Computed values

| Crystal | Symmetry | System | Method | Calculated bandgap energy [eV] | expt. |
|---|---|---|---|---|---|
| W4NiGaC2 | P-6m2 | - | r2SCAN | 0.00 | - |
| rhombohedral antimony | - | - | r2SCAN+D3(BJ) | 0.00 | Sb (amorphous): band gap 0.1 eV |
| Hg2Be3Se3Te2 | #8 | - | HISS+SOC | 1.55 | - |
| NbKS2 | #187 | - | HSE06 | 1.31 | - |
| CaCu2Au3 | P6/mmm | on the lattice of CaCu2Zn3 | HSE06 | 0.00 | - |
| TiCs2Cl4Br2 | #12 | - | DD-RSH-CAM+SOC | 4.80 | - |
| Re5V3 | #123 | - | PBEsol | 0.00 | - |
| BeLi2SiTe4 | #82 | under 4 GPa | HISS | 2.29 | - |
| Zn4SnSe5 | #44 | +0.5% (001) biaxial strain | DD-RSH-CAM | 1.56 | - |
| TaNbN2 | Cmc21 | - | HSEsol | 0.00 | - |
| VHfI6 | #12 | +0.75% (0001) biaxial strain | HSE06+D3(BJ) | 2.43 | - |
| Zn5MgS2Se2Te2 | #1 | - | HSE06 | 2.10 | - |
| cubic BaF2 | Fm-3m | started as fluorite | HSE06 | 8.76 | band gap 10.59 eV (fluorite, low temperature) |
| Al2Ga4P3As3 | #115 | ε_[100] = +4.5%, uniaxial | r2SCAN+D4 | 1.30 | - |
| Zn4SSe3 | #156 | under 4.5 GPa | mTASK | 3.36 | - |
| WHfS2Se2 | #12 | in the HfTiS2Se2 lattice | TM | 0.00 | - |